Simulation summary

When adsorbed CH3CH2CH2 on Mo(110) is calculated with rev-vdW-DF2, the net Bader charge on the adsorbate is -0.50 e, the work function change on adsorption (one adsorbate per 1.12 nm²) is -0.63 eV and the highest harmonic wavenumber of the adsorbate is 3016 cm-1.

When a surface N atom (bonded to 5 Ti, and to Al of the adsorbate; 0.1 Å above the adsorbate-free surface's top heavy atom) beside intact adsorbed AlMe2Cl on clean (100) surface of TiN (coverage 0.86 × 10¹⁴ cm⁻²) is calculated with r²SCAN ΔSCF on r²SCAN+rVV10 geometries (remark: its lab check passed, but had no case like this), the core-level N 1s binding energy (from the Fermi level, calibrated to one measured line) is 397.22 eV, the core-level N 1s binding-energy shift (relative to the substrate's own line) is 0.00 eV, the initial-state part of the N 1s shift (relative to the substrate's own line) is -0.13 eV and the final-state (screening) part of the N 1s shift (relative to the substrate's own line) is 0.13 eV.

We ran HSE on F-decorated O vacancy near the interface of amorphous HfO2 on amorphous In3GaZn2O8 (distance from interface 1 into the amorphous In3GaZn2O8: 6.4 Å) (remark: one site in one model; shallow levels aren't counted) and found that its stable charge across the gap of amorphous In3GaZn2O8 is 1 e.

When the aqueous cleavage of the Zn-O bond of Zn(OH)(H2O)2-OZn(OH)(H2O)2 (a cluster model of an oxide of In, Ga, Zn or Sn, such as IGZO or ITO) by water (helped by NH3) (3 additional explicit water molecules, 1 M etchant, hydrolysis) is calculated with ωB97M-V/SMD//B3LYP-D4 (remark: this method missed its lab check; the metal has fewer neighbors than in many solids, so may react far more easily than its film; the metal may hold too few waters; ωB97M-V's barriers on metals are below measured ones; forms with a further bridge, which can be much lower, were left out), the gas-phase electronic part of the Gibbs energy barrier at 25 °C is 63.4 kJ/mol, the continuum solvation part of the Gibbs energy barrier at 25 °C is 4.1 kJ/mol, the zero-point part of the Gibbs energy barrier at 25 °C is -3.7 kJ/mol, the thermal enthalpy part of the Gibbs energy barrier at 25 °C is -0.3 kJ/mol and the entropic (-TΔS) part of the Gibbs energy barrier at 25 °C is 0.4 kJ/mol.

We ran ωB97X-D3(BJ) on gaseous GeEt2Cl2⁻ (doublet, anion of: dichlorodiethylgermane) and found that its zero-point energy is 3.617 eV.

We ran r²SCAN-D4//ωB97X-D3(BJ) on the unimolecular decomposition of TaH2Cl3(g) to TaHCl3(g) and H(g) (remark: not checked against measurements) and found that its bond dissociation energy at 0 K is 2.60 eV.

We ran a collision-limit estimate on PBE0-D3(BJ) on the gas-phase reaction InMe3 → InMe2 + Me (remark: not checked against measurements) and found that its log10 of an upper bound on the high-pressure rate constant in s⁻¹ (200 °C) is -10.1, its log10 of an upper bound on the high-pressure rate constant in s⁻¹ (300 °C) is -5.1 and its log10 of an upper bound on the high-pressure rate constant in s⁻¹ (400 °C) is -1.6.

We ran r²SCAN+rVV10 on the clean Ni(110) surface after uptake of 8.8 H atoms/nm² (A = 0.68 nm² per surface cell) (remark: its electronic state is in doubt; this method missed its lab check on level shifts) and found that its work function is 4.48 eV and its change in work function from the unmodified surface is 0.17 eV.

When the reaction O-H* + B2H6 → O-B2H5* + H2 (first ligand exchange) on hydroxyl-terminated α-Al2O3(0001), 15.3 bridging OH per nm² (lateral cell area of 1.37 nm²) is calculated with transition-state theory on ωB97M-V//r²SCAN+rVV10 (remark: r2SCAN+rVV10 missed its lab check on barriers; a lower path may exist; other bonds change too), the log10 of the rate of crossing the barrier in s⁻¹ (from the gas at 1 Torr, per free site, 100 °C) is -18.8, the log10 of the rate of crossing the barrier in s⁻¹ (from the gas at 1 Torr, per free site, 200 °C) is -14.4, the log10 of the rate of crossing the barrier in s⁻¹ (from the gas at 1 Torr, per free site, 300 °C) is -11.6 and the log10 of the rate of crossing the barrier in s⁻¹ (from the gas at 1 Torr, per free site, 400 °C) is -9.5.

We ran B2GP-PLYP-D3(BJ)//ωB97X-D3(BJ) on the gas-phase dissociative electron attachment e⁻ + CrOBr2 → CrBr2⁻ + O (remark: not checked against measurements; spin-contaminated) and found that its thermochemical threshold energy at 0 K is 2.07 eV.

When a single gas-phase pair of neutral Mn and La atoms (lowest state identified, atoms colliding head-on, vs. initial relative kinetic energy) is calculated with scalar-relativistic LDA (remark: not checked against measurements), the distance of closest approach (at 1 eV) is 1.602 Å, the distance of closest approach (at 3 eV) is 1.548 Å, the distance of closest approach (at 10 eV) is 1.434 Å, the distance of closest approach (at 30 eV) is 1.270 Å, the distance of closest approach (at 100 eV) is 1.051 Å and the distance of closest approach (at 300 eV) is 0.845 Å.

When hydrogen at an interstitial site near the junction of monoclinic-phase HfO2(001) and amorphous SiO2 (distance to interface 1 = 0.9 Å, in a-SiO2, CN(O) = 1 at q = +1, CN(Si) = 1 at q = -1) is calculated with r²SCAN (remark: one site in one model; the same calculation in HSE06 missed its lab check), the transition level above valence band of monoclinic HfO2 (+1/-1) is 3.48 eV.